Computed values

When orthorhombic CuBiO2 [Immm] is calculated with r2SCAN, the absolute value of eQV_zz/h at the copper nucleus is 51.2 MHz, the highest-frequency Cu NQR line is 25.7 MHz, the Vzz at the O nucleus is 5.15 ×10²¹ V/m², the asymmetry parameter of the electric field gradient at O is 0.44, the absolute value of eQV_zz/h at the oxygen nucleus is 3.19 MHz and the highest-frequency O NQR line is 0.922 MHz.